| Crystal | Symmetry | Method | Result |
|---|---|---|---|
| tetragonal Fe2 Ge2 Tb1 | I4/mmm, No. 139 | DFT (r2SCAN) | bulk modulus 114 GPa |
| CoSbO4 | P2/c | r2SCAN+U | energy of formation -1.3 eV/atom |
| tetragonal Bi1 In1 Ti3 | I4/mmm, No. 139 | r2SCAN+rVV10 | largest atomic moment 1.02 μB; magnetisation 0.00 T; size of the spin polarisation at Fermi level 0.00 %; lead of parallel spins over the best other order -22.6 meV per magnetic atom |
| monoclinic Ni3 Pd13 Te2 | C2/m, No. 12 | r2SCAN+DMFT at 600 K with a fixed double counting | magnetic ions' share of the states at the poorer edge of the gap by DMFT, taken as 0 if there is no gap or a wide band sets it 0.00 % |